Ta₅V intermetallic [Cmmm] was studied in DFT (PBEsol), where its bulk modulus B0 equals 205 GPa.
TaVW₂ intermetallic [P2/m] was studied in SevenNet-0 (machine-learned potential), where its bulk modulus B0 equals 247 GPa.